DFT results

Y2SiMoO8 (I-4, No. 82) (at the lattice parameters of Y2GeMoO8) was studied in hybrid DFT (HSE06), where its theoretical band gap equals 3.79 eV.
Within r²SCAN+rVV10, ReMo2S3Se2Te (Cm) is found to have a volume of 20.2 Å³ per atom.